{"formula": "monoclinic K3GaP2", "sg": "C2/c, no. 15", "case": "(110) face, 7.3 Å film", "xc": "HSE06@PBE", "electron affinity [eV]": 2.18}